First-principles data

We ran PBEsol+SOC on a neutral As-site vacancy (next to 3 Ir and 6 Zr) in IrZrAs in P31m, no. 157 (27-site supercell, all Δμ = 0 relative to the elemental phases) and found that its formation energy E_f is 2.71 eV.

When a neutral Br interstitial in Rb2PtBr2I4 in I4/mmm (36-atom cell, from the pure elements) is calculated with WC (remark: doubtful: it includes the strain energy of another functional's geometry), the formation energy E_f is -0.24 eV.

We ran PET-MAD-S 1.6 (machine-learned potential) on a neutral Sc-site vacancy (4-fold site) in Sc5Si2Sb in Fmmm, no. 69 (32-site supercell, all Δμ = 0 relative to the elemental phases) and found that its formation energy E_f is 1.88 eV.

When a neutral Pt-site vacancy in AlPt2Mg in I4/mmm, no. 139 (32-site supercell, all Δμ = 0 relative to the elemental phases) is calculated with DFT-HSE06 (remark: doubtful: it includes the strain energy of another functional's geometry), the formation energy E_f is 2.44 eV.

When neutral antisite Se on the Pt sublattice (site 3 of 5) in Pt5Se9Te in P3m1, no. 156 (60-site supercell, all Δμ = 0 relative to the elemental phases) is calculated with PET-MAD-S 1.6 (machine-learned potential) (remark: doubtful: it includes the strain energy of another functional's geometry), the formation energy E_f is 2.29 eV.

When neutral antisite Si on the Ge sublattice (site 5 of 7) in Ge7Si4C in Cm, no. 8 (36-site supercell, all Δμ = 0 relative to the elemental phases) is calculated with PET-OMAD-S (machine-learned potential), the formation energy E_f is -0.07 eV.

When a neutral La-site vacancy in Au2LaGe2 in I4/mmm, no. 139 (25-site supercell, all Δμ = 0 relative to the elemental phases) is calculated with DFT-PBEsol, the formation energy E_f is 4.24 eV.

We ran OFR2 on a neutral Ni-site vacancy (site 2 of 3) in ZnNi4Ca2P3 in P-4m2, no. 115 (30-site supercell, all Δμ = 0 relative to the elemental phases) (remark: doubtful: it includes the strain energy of another functional's geometry) and found that its formation energy E_f is 0.99 eV.